Simulation summary

cubic CuNiCr4Se8 in F-43m, cubic
functional: r2SCAN meta-GGA
magnetisation μ0M: 0.39 T
spin polarization at the Fermi level: 61 %

LiBa2OsN4 in P21/m
functional: r2SCAN meta-GGA
Ba 5p orbital occupancy per atom: 5.9
mean energy of the filled barium 5p states measured from the Fermi level: -13.87 eV
Os 5d orbital occupancy per atom: 5.1
mean energy of the filled osmium 5d states measured from the Fermi level: -6.71 eV
N 2p orbital occupancy per atom: 4.2
mean energy of the filled nitrogen 2p states measured from the Fermi level: -4.35 eV

La2NiP2 in P63/mmc
functional: r2SCAN meta-GGA
La 5d partial density of states at the Fermi level per eV per La atom: 0.33
La 4f partial density of states at the Fermi level per eV per La atom: 0.027
Ni 3d partial density of states at the Fermi level per eV per Ni atom: 0.33
P 3p partial density of states at the Fermi level per eV per P atom: 0.099

orthorhombic ordered TiTa0.5Nb0.5 in Cmcm, orthorhombic
functional: r2SCAN meta-GGA
remark: metallic, and in good metals electrons carry most of the heat
B/G ratio: 4.25
longitudinal wave velocity: 4.69 km s⁻¹
shear-wave speed cs: 1.99 km s⁻¹
average sound velocity: 2.25 km s⁻¹
Debye temperature θD: 256 K
κL,min: 0.71 W m⁻¹ K⁻¹

trigonal Cr3SeI4Cl3 in P3m1, trigonal
functional: r2SCAN+U+rVV10 shifted to the HSE06 gap
refractive index at 589 nm (E ⊥ c): 3.02
n (E ∥ c, λ = 589 nm): 2.63

monoclinic CaNpCl6 in C2/m, monoclinic
functional: r2SCAN+rVV10
[101]-direction electron mass: 4.0 mₑ
[10−1]-direction electron mass: 39 mₑ

tetragonal Ba2AuGa4Ge3 in P-4m2, tetragonal
functional: r2SCAN meta-GGA
ε′(633 nm): -2.5
imaginary part of the dielectric constant at a wavelength of 633 nm: 20

orthorhombic InI2F in Immm, orthorhombic
functional: HSE06 hybrid DFT
calculated minimum direct energy gap: 2.26 eV
calculated band gap including spin-orbit coupling: 2.00 eV
calculated direct gap Eg,dir with spin-orbit coupling included: 2.25 eV

hexagonal CaPdAs in P63/mmc, hexagonal
functional: r2SCAN meta-GGA
ε′(633 nm): 4.7
imaginary part of the dielectric constant at a wavelength of 633 nm: 9.6

orthorhombic Mn4SiAsP2 in Pmm2, orthorhombic
functional: r2SCAN meta-GGA
average volume per atom: 15 Å³ per atom

Ti6CuZn5 in Cmmm
functional: r2SCAN meta-GGA
d ln μ/d ln V of the magnetic moment μ: 2.00
bulk modulus (K): 119 GPa

Sc6In5Ga in Cmmm
functional: r2SCAN meta-GGA
DOS(EF): 0.56 per eV per atom

Sm3FeO6 in Cmc21
functional: r2SCAN+U
remark: 4f levels left out; 4f moments left out
hydrostatic pressure coefficient of the energy gap: -5.6 meV/GPa
calculated ∂Eg/∂(ln V): 0.80 eV
calculated dE_g^dir/d ln V: 0.62 eV
d ln μ/d ln V of the magnetic moment μ: 0.01
bulk modulus (K): 142 GPa

monoclinic NiCrTe4 in C2/m, monoclinic
functional: HSE06 hybrid DFT
calculated band gap: 0.0 eV

orthorhombic La3YNi4 in Pmm2, orthorhombic
functional: r2SCAN meta-GGA
stiffness matrix element C11: 85.4 GPa
stiffness matrix element C12: 49.0 GPa
stiffness matrix element C13: 44.8 GPa
stiffness matrix element C22: 83.9 GPa
stiffness matrix element C23: 59.7 GPa
stiffness matrix element C33: 65.5 GPa

monoclinic CsScP2SeS6 in C2, monoclinic
functional: r2SCAN+rVV10
average Cs Bader charge: 0.85 e
average Sc Bader charge: 1.87 e
average P Bader charge: 1.47 e
average Se Bader charge: -0.29 e
average S Bader charge: -0.90 e

triclinic Ca2CuPo4O10Cl2 in P-1, triclinic
functional: r2SCAN+U
magnetization M: 0.0 μB per atom

rhombohedral Ba2Mg7 in R-3m, rhombohedral
functional: r2SCAN meta-GGA
color coordinate L*: 86
a* (CIELAB colour): 0.00
colour coordinate b*: 2
C* value in CIELAB color space: 2

CsTe3Se in P-1
functional: r2SCAN+rVV10
average volume per atom: 39 Å³ per atom

monoclinic YMg3Co in P21/m, monoclinic
functional: r2SCAN meta-GGA
Y 4d partial density of states at the Fermi level per eV per Y atom: 0.73
Co 3d partial density of states at the Fermi level per eV per Co atom: 0.93

orthorhombic Y2GaSn in Amm2, orthorhombic
functional: r2SCAN meta-GGA
mean Y Bader volume: 18.2 Å³
mean Ga Bader volume: 30.4 Å³
mean Sn Bader volume: 36.1 Å³

CaScAuZn in P4mm
functional: r2SCAN meta-GGA
Drude plasma energy ħΩ_p: 4.34 eV
rms band velocity at the Fermi level: 5.21 ×10⁵ m/s
product of electrical resistivity ρ and carrier mean free path λ: 14.1 ×10⁻¹⁶ Ω m²
lowest plasma frequency ωp: 3.30 eV
largest intraband plasma frequency: 4.77 eV
best-axis ρλ: 12.3 ×10⁻¹⁶ Ω m²

triclinic C6H5IN2O2 in P-1, triclinic
functional: r2SCAN+rVV10
hydrostatic pressure coefficient of the energy gap: -136 meV/GPa
calculated ∂Eg/∂(ln V): 1.86 eV
calculated dE_g^dir/d ln V: 1.67 eV
bulk modulus (K): 13.7 GPa

orthorhombic Rb2KAgCl4 in Cmcm, orthorhombic
functional: r2SCAN with spin–orbit coupling
r2SCAN band gap with spin-orbit coupling: 3.65 eV